First-principles data

DFT (r2SCAN) run on La6PSbSe4 (C2/m), fixed La6AsPSe4 cell finished: mean NN distance = 3.020 Å, mean bond length between the Sb site and its 6 nearest neighbours = 3.129 Å
SevenNet-l3i5+D3(BJ) (machine-learned potential) run on CCl2LuSc (P2/m) finished: formation enthalpy = -1.69 eV per atom
LAK run on SnGe2SiSe8 (P-4) (remark: doubtful: it includes the strain energy of another functional's geometry) finished: formation enthalpy = -0.34 eV per atom
hybrid DFT (HSE06) run on AgBa2CuSb2 (P-6m2) finished: atomic volume = 30.8 Å³ per atom